Computed values

Q: What does r²SCAN ΔSCF on r²SCAN+rVV10 geometries give for an F atom (bonded to Zr of the surface) of reacted XeF2 (split into Xe (on Zr) and 2 × F (on Zr)) on ZrO2(-111) (monoclinic, clean surface) (coverage 0.75 × 10¹⁴ cm⁻²) (remark: its lab check passed, but had no case like this; other products may be lower)?
A: The F 1s XPS peak position on a binding-energy scale zeroed at the adsorbate-free surface's vacuum level and calibrated with one measured line is 688.67 eV.

Task: estimate the scalar-relativistic r²SCAN result for an isolated neutral Xe–La atom pair (lowest electronic state found, interaction energy divided by the bare nuclear Coulomb repulsion) (remark: not checked against measurements).
Answer: φ(r = 0.8 Å) 0.0145, φ(r = 0.9 Å) 0.0106, φ(r = 1 Å) 0.00781 and φ(r = 1.1 Å) 0.00594